First-principles data

## PbI₂ (lead iodide) (space group P6₃/mmc, no. 194), temperature: 600, bands: hse06, carriers: holes, doping: 19
perturbation theory (r²SCAN) results
electronic relative permittivity εel provided to AMSET: 5.5

## Ni2GaAs (space group Pmn21)
DFT (PBEsol) results
density: 8.26 g cm⁻³
decomposition energy ΔEd (compound minus competing phases): 14 meV per atom
DOS(EF): 0.32 per eV per atom

## KMo₂O₄ (potassium molybdenum oxide) (space group P-1, no. 2)
HSE06 hybrid DFT results
cell volume per atom: 14 A^3/atom

## ScNb₃O₆ (scandium niobium oxide) (space group P6₃22, no. 182)
r2SCAN meta-GGA results
static dielectric constant ε0: 15

## spinel Ni₃O₄
r2SCAN meta-GGA results
formation energy per atom: -1.1 eV/atom

## BaGe₃ (barium germanide) (space group P6₃/mmc, no. 194)
r2SCAN meta-GGA results
density: 5.66 g cm⁻³
decomposition energy ΔEd (compound minus competing phases): 83 meV per atom
cohesion energy: 3.81 eV/atom
DOS(EF): 0.34 per eV per atom

## Se₈S (space group C2, no. 5)
AMSET without the carriers' screening of phonons (r²SCAN's bands fitted to HSE06's, with spin-orbit coupling) results
Seebeck coefficient calculated with AMSET at 600 K and an electron concentration of 10¹⁹ cm⁻³: -294 uV/K
polar optical phonon scattering rate of electrons in the pure crystal at 600 K: 26.3 per ps
relative contribution of polar optical phonons to electron scattering in the pure crystal at 600 K: 42 %

## Pb₄SnSe₅ (lead tin selenide) (space group I4/m, no. 87)
r²SCAN+rVV10 results
bulk elastic modulus: 54 GPa